Simulation summary

crystal; symmetry; system; theory; average outward breathing displacement of the defect's nearest neighbours [Å]; maximum change in position of a host atom [Å]
Ta2NbN3; P-62c; neutral Ta-on-Nb antisite, 36-atom cell; PBEsol; -0.010; 0.010